{"formula": "(10-10)-oriented FeCo3Pd2 surface", "sg": "P-3m1", "case": "4.5-Å-thick slab", "xc": "DFT-HSE06", "work function Φ [eV]": 4.51}
{"formula": "RuFeIr3", "sg": "C2/m", "xc": "DFT-PBEsol", "D(E) averaged from about 0.2 eV below to about 0.2 eV above EF [states/eV per atom]": 0.986, "electron spin polarization in an energy window around EF [%]": 10.39, "shear modulus (VRH average) [GPa]": 165.3, "VRH-averaged elastic modulus E [GPa]": 421.7, "maximum site-projected spin moment [μB]": 2.157, "VRH Poisson's ratio": 0.276}
{"formula": "Si6CGe5", "sg": "Pm", "case": "neutral Si vacancy (site 2 of 6), 24-atom cell, from the pure elements", "xc": "r2SCAN+SOC", "remark": "doubtful: it includes the strain energy of another functional's geometry", "energy of formation [eV]": 2.51}
{"formula": "LiZnPO4 (lithium zinc orthophosphate)", "sg": "I-4", "case": "(100)-oriented surface, 4.7-Å-thick slab", "xc": "optB88-vdW", "ionization potential [eV]": 7.60}
{"formula": "Cd2ZnO3", "sg": "Imm2", "xc": "DFT-PBEsol", "theoretical energy gap between occupied and unoccupied states [eV]": 0.000}
{"formula": "Co2PdNi4", "sg": "R-3m", "case": "(11-20) surface, 5.0 Å film", "xc": "DFT-r2SCAN", "work function Φ [eV]": 4.37}
{"formula": "Au6Ag2Ge", "sg": "Cmmm", "xc": "DFT-r2SCAN", "formation energy per atom [eV per atom]": 0.04}
{"formula": "(11-20)-oriented Hf2CSb surface", "sg": "R-3m", "case": "10.1-Å-thick slab", "xc": "SOGGA", "D(E) averaged from about 0.2 eV below to about 0.2 eV above EF [states/eV per atom]": 0.558}
{"formula": "Ta2WTiC4", "case": "thin (100)-oriented layer, thickness t ≈ 9 Å", "xc": "DFT-PBEsol", "remark": "doubtful", "D(E) averaged from about 0.2 eV below to about 0.2 eV above EF [states/eV per atom]": 0.406}
{"formula": "HfSc8Ge3N3", "sg": "P1", "case": "close pair", "xc": "DFT-PBEsol", "D(E) averaged from about 0.4 eV below to about 0.4 eV above EF [states/eV per atom]": 0.657}
{"formula": "Ti2MnFeRh2Al2", "sg": "P-4m2", "case": "neutral Al vacancy, 32-atom cell, from the pure elements", "xc": "DFT-HSE06", "remark": "doubtful: it includes the strain energy of another functional's geometry", "energy of formation [eV]": 3.61}
{"formula": "Ta3S2", "sg": "I4/mmm", "xc": "SOGGA", "D(E) averaged from about 0.4 eV below to about 0.4 eV above EF [states/eV per atom]": 0.524}